Calculated properties

SrCa2Te3 (No. 71), (010) face, 12.8-Å-thick slab / r2SCAN meta-GGA / surface energy per unit area 0.33 J/m^2
V7Rh (Im-3m), neutral V-on-Rh antisite, 32-atom cell, Rh-rich / r2SCAN meta-GGA / ΔEf 1.52 eV
Sr3Si2As4 (C2/c), (001) surface, 9.3 Å film / r2SCAN meta-GGA / CBM depth below vacuum 2.97 eV
Ni4ZnO5 (No. 12), (100) face, 4.3-Å-thick slab / DFT (PBEsol) (remark: not the ground state) / spin polarization around the Fermi energy -24.77 %